First-principles data

Crystal & Space group & Case & Method & Result \\
\hline
Tl2HfSe3 & P21/m, No. 11 & (1 0 -1) surface plane, Tl termination above Se, from the bulk band edges & r²SCAN+rVV10 & ionization energy 4.45 eV \\
alpha-quartz GeO2 & P3121 & Si on Ge's site next to a vacancy of O & PBE0 & binding energy (positive if they attract) (Si_Ge(0) + v_O(0) → Si_Ge–v_O(0)) -1.02 eV \\